* hafnium tungsten oxide HfWO4 (P4/mmm, #123): SevenNet-l3i5 (machine-learned potential) bulk elastic modulus 286 GPa
* intermetallic Co2Pd (P-3m1, #164), -0.75% uniaxial strain along [0001]: MEAM (force field) elastic strain energy 0.671 meV atom⁻¹, longitudinal stress in uniaxial tension (+) or compression (−) -2.282 GPa
* yttrium indium scandium nitride YInSc5N7 (Cm, #8), -1% biaxial strain in the (001) plane: DFT-PBE calculated lowest direct bandgap 1.054 eV
* niobium carbide Nb2C (P-3m1, #164): revTPSS mean density of states in a window of roughly ±0.2 eV centred on EF 0.443 states/eV per atom
* C4 Pb1 Si3 (P3m1, #156): TASK electron effective mass 0.33 m₀
* tungsten molybdenum silicide WMoSi4 (P2, #3): PET-OMat-S+D3(BJ) (machine-learned potential) bulk elastic modulus 226 GPa
* Ge1 O4 Sn1 (Cmmm, #65), +1% biaxial strain in the (001) plane: DFT-PBEsol a-axis lattice constant 6.515 Å, lattice parameter b 6.628 Å, unit cell dimension c 3.040 Å, calculated density 6.461 g/cm³, mean nearest-neighbour (NN) spacing 1.938 Å, distance from tin to the closest atom in its first coordination shell 2.036 Å
* 4H-SnS2: DFT (LDA) V/N 21.6 Å^3/atom
* Ge2SbGaTe5 (P3m1), -2.4% biaxial strain in the (0001) plane, other dimensions held: rev-vdW-DF2 (remark: doubtful) mean density of states in a window of roughly ±0.2 eV centred on EF 0.323 states/eV per atom, elastic strain energy 11.06 meV atom⁻¹
* sodium cobalt oxide Na2Co2O3 (P21/c, #14): PBE+U formation enthalpy -1.43 eV atom⁻¹
* Al2 Ca4 Nb1 O12 Ta1 (I4/mmm, #139): DFT-PBE V/N 11.8 Å^3/atom
* tungsten molybdenum rhenium sulfide WMo2ReS8 (Imm2, #44), +1.6% biaxial strain in the (010) plane: rev-vdW-DF2 (remark: doubtful) mean density of states in a window of roughly ±0.4 eV centred on EF 0.253 states/eV per atom